Calculated properties

Task: estimate the LDA (VWN) result for Zr4WC5 in R-3m (+1% biaxial strain in the (0001) plane).
Answer: density of states within about 0.2 eV of the Fermi level 0.249 states/eV per atom

Task: estimate the DFT-LDA result for Al2CoCu in P4/mmm (+0.8% uniaxial strain along [110]).
Answer: density of states within about 0.2 eV of the Fermi level 0.497 states/eV per atom, mean Fermi velocity 4.396 10⁵ m/s, energy relative to the unstrained cell 0.546 meV/atom and uniaxial stress, positive in tension 1.685 GPa

Q: What does DFT (PBEsol) give for FeNi7 in Fm-3m?
A: The density of states within about 0.2 eV of the Fermi level is 1.219 states/eV per atom, the spin polarisation near the Fermi level is -74.91 % and the largest spin moment on one atom is 2.775 μB.

Q: What does DFT (PBEsol) give for GaAlSe3 in Imma?
A: The density of states within about 0.2 eV of the Fermi level is 0.207 states/eV per atom.

Q: What does DFT (PBEsol) give for NiAs-type nickel(II) telluride?
A: The density of states within about 0.2 eV of the Fermi level is 0.599 states/eV per atom and the mean Fermi velocity is 4.936 10⁵ m/s.

Task: estimate the DFT (PBE) result for orthorhombic nickel monosilicide in Pnma.
Answer: density of states within about 0.2 eV of the Fermi level 0.287 states/eV per atom

Q: What does rev-vdW-DF2 give for ordered Sn0.25Ge0.75Te in Pm (-1% biaxial strain in the (001) plane) (remark: doubtful)?
A: The density of states within about 0.2 eV of the Fermi level is 0.046 states/eV per atom.

Task: estimate the revPBE result for Ta2Si in I4/mcm.
Answer: density of states within about 0.2 eV of the Fermi level 0.543 states/eV per atom

Q: What does revPBE give for fcc aluminum?
A: The density of states within about 0.2 eV of the Fermi level is 0.416 states/eV per atom, the mean Fermi velocity is 14.31 10⁵ m/s, the shear modulus (Hill average) is 27.20 GPa, the Young's modulus (Hill average) is 72.98 GPa, the elastic constant C11 is 107.9 GPa and the elastic constant C12 is 61.24 GPa.
In experiments on it, the shear modulus is 25 GPa (approximate), the Young's modulus is 70 GPa (bulk), the C11 is 108.2 GPa (single crystal, 293 K, isothermal) and the C12 is 61.3 GPa (fcc).

Q: What does SCAN give for CaZn2Cu3 in Cmmm (+3% uniaxial strain along [100]) (remark: doubtful: the k-mesh, or the interpolation on it, may be too coarse)?
A: The density of states within about 0.2 eV of the Fermi level is 0.419 states/eV per atom.

Task: estimate the DFT (PBEsol) result for ordered PtCoSi0.5Ge1.5 in Pm.
Answer: density of states within about 0.2 eV of the Fermi level 0.220 states/eV per atom

Task: estimate the DFT-LDA result for CaPd2As2 in I4/mmm.
Answer: density of states within about 0.2 eV of the Fermi level 0.396 states/eV per atom

Task: estimate the DFT (r2SCAN) result for HfOsSi in P-62m (-1.2% uniaxial strain along [11-20]) (remark: doubtful: the average over energy may be far from the value at the Fermi level itself, and can even change the other way).
Answer: density of states within about 0.2 eV of the Fermi level 0.404 states/eV per atom

Q: What does DFT-LDA give for CoAl in P213 (+1% uniaxial strain along [001])?
A: The density of states within about 0.2 eV of the Fermi level is 0.752 states/eV per atom, the energy relative to the unstrained cell is 0.971 meV/atom and the uniaxial stress, positive in tension is 2.644 GPa.

Q: What does MS2 give for L11 PtCu (+2% biaxial strain in the (0001) plane, other dimensions held)?
A: The density of states within about 0.2 eV of the Fermi level is 0.500 states/eV per atom and the mean Fermi velocity is 6.512 10⁵ m/s.

Q: What does DFT (PBEsol) give for a sheet of Sn2S3Se (on the lattice of W2S3Se)?
A: The density of states within about 0.2 eV of the Fermi level is 0.250 states/eV per atom.

Q: What does LAK give for Ti2NbTa2C5 in R3m (-3% uniaxial strain along [0001], other dimensions held)?
A: The density of states within about 0.2 eV of the Fermi level is 0.279 states/eV per atom.

Task: estimate the DFT (PBEsol) result for GeSi3C3Sn in P3m1.
Answer: density of states within about 0.2 eV of the Fermi level 0.157 states/eV per atom

Q: What does DFT (r2SCAN) give for MgCu2-type ZrZn2?
A: The density of states within about 0.2 eV of the Fermi level is 1.224 states/eV per atom.

Task: estimate the optB88-vdW result for La2MoSbS2 in P-4m2.
Answer: density of states within about 0.2 eV of the Fermi level 0.768 states/eV per atom

Task: estimate the DFT-LDA result for ordered Hf0.2Zr0.8N in C2/m.
Answer: density of states within about 0.2 eV of the Fermi level 0.323 states/eV per atom

Task: estimate the RPBE result for silicon carbide in P-6m2.
Answer: density of states within about 0.2 eV of the Fermi level 0.280 states/eV per atom, mean Fermi velocity 10.85 10⁵ m/s and energy relative to the R3m structure 1309 meV/atom

Q: What does rev-vdW-DF2 give for Ta2Nb4C3 in P-3m1 (+1.5% uniaxial strain along [1-100]) (remark: doubtful)?
A: The density of states within about 0.2 eV of the Fermi level is 0.377 states/eV per atom.

Q: What does LDA (VWN) give for rock-salt SnAs in Fm-3m (+2.4% shear strain between [110] and [001]) (remark: doubtful)?
A: The density of states within about 0.2 eV of the Fermi level is 0.333 states/eV per atom.

Q: What does DFT (PBEsol) give for HfTa3C4 in Pm-3m?
A: The density of states within about 0.2 eV of the Fermi level is 0.286 states/eV per atom.

Task: estimate the PW91 result for Sn3Si5 in P3m1 (on the lattice of Ge3Si5).
Answer: density of states within about 0.2 eV of the Fermi level 0.113 states/eV per atom

Q: What does r²SCAN+rVV10 give for ordered Sn0.5Ge0.4Si0.1 in R3m?
A: The density of states within about 0.2 eV of the Fermi level is 0.131 states/eV per atom.

Q: What does DFT-LDA give for SrTiNi2Bi2 in R3m (+1.6% biaxial strain in the (0001) plane) (remark: doubtful)?
A: The density of states within about 0.2 eV of the Fermi level is 0.194 states/eV per atom.

Q: What does DFT (PBEsol) give for Sc3SnGe in Pm-3m?
A: The density of states within about 0.2 eV of the Fermi level is 0.571 states/eV per atom, the shear modulus (Hill average) is 40.14 GPa, the Young's modulus (Hill average) is 100.4 GPa, the elastic constant C11 is 189.2 GPa, the elastic constant C12 is 6.19 GPa and the elastic constant C44 is 21.39 GPa.

Q: What does DFT-LDA give for VMoCSi in P3m1?
A: The density of states within about 0.2 eV of the Fermi level is 0.754 states/eV per atom and the mean Fermi velocity is 2.488 10⁵ m/s.

Task: estimate the DFT (r2SCAN) result for a sheet of TiSSe.
Answer: density of states within about 0.2 eV of the Fermi level 0.127 states/eV per atom

Task: estimate the TPSS result for BiRuO3 in R3m.
Answer: density of states within about 0.2 eV of the Fermi level 0.656 states/eV per atom